{"formula": "V6WPt", "sg": "#139", "xc": "DFT-r2SCAN", "density of states within about 0.2 eV of the Fermi level [states/eV per atom]": 0.644}
{"formula": "Sr2BaAl", "sg": "#99", "xc": "r2SCAN-L", "calculated band gap [eV]": 0.0}